Calculated properties

When a freestanding sheet of YPSe4 (P-1, no. 2) (layer number N = 1) is calculated with r2SCAN+D3(BJ), the electron affinity is 4.5 eV.
We ran HISS+SOC on In3P2Sb (110) (Cmc21, no. 36) (film 8.4 angstroms in thickness) and found that its electron affinity is 3.6 eV.
We ran HSE12 on BaI4 (010) (P-1, no. 2) (film 15.7 angstroms in thickness) and found that its electron affinity is 4.1 eV.
When Sr3SSe2 (010) (Immm, no. 71) (film 9.2 angstroms in thickness) is calculated with DFT-PBEsol, the electron affinity is 2.3 eV.
We ran DFT (LDA) on AcHO2 (100) (P21/m, no. 11) (film 8.7 angstroms in thickness) and found that its electron affinity is 1.9 eV.
When MgZn4Se4Te (010) (Cm, no. 8) (film 6.1 angstroms in thickness) is calculated with DFT-HSE06, the electron affinity is 3.2 eV.
We ran DFT-HSE06 on the (010) surface of CdHgSe2 (Cm) (4.3 Å film) and found that its electron affinity is 3.8 eV.
When the (11-20) surface of CsHgTlCl6 (P312) (13.7 Å film) is calculated with DFT-r2SCAN, the electron affinity is 4.9 eV.
When SrMg2As2 (11-20) (P-3m1, no. 164) (film 13.2 angstroms in thickness) is calculated with vdW-DF-cx, the electron affinity is 2.7 eV.
We ran MS2 on a (010)-oriented slab of KCNS (ca. 13 Å thick, outermost sulfur exchanged for oxygen) and found that its electron affinity is 1.0 eV.
When CsLaSTe (11-20) (R3m, no. 160) (film 4.5 angstroms in thickness) is calculated with HISS, the electron affinity is 1.9 eV.
We ran DFT-HSE06 on CsCoF3 (11-20) (P63/mmc, no. 194) (film 12.5 angstroms in thickness) (remark: doubtful: the run may have ended in a false, metastable or unconverged electronic or spin state) and found that its electron affinity is 1.7 eV.
We ran r2SCAN+D3(BJ)-ATM on a freestanding sheet of Mo3S2Se4 (remark: doubtful) and found that its electron affinity is 3.9 eV.
When a sheet of Sb6S2Se2Te5 (C2/m) (2 layers) is calculated with GAM, the electron affinity is 4.3 eV.
When CdZn4S2Te3 (11-20) (R3m, no. 160) (film 8.3 angstroms in thickness) is calculated with DFT-r2SCAN, the electron affinity is 3.6 eV.
We ran DFT (LDA) on Ba2CaS3 (001) (Immm, no. 71) (film 13.0 angstroms in thickness) and found that its electron affinity is 1.2 eV.